First-principles data

Compound; Space group; System; Method; Surface formation energy [J m-2]
Ag₃Mg(100) slab; I4/mmm; 8.2 Å slab; PBEsol; 1.11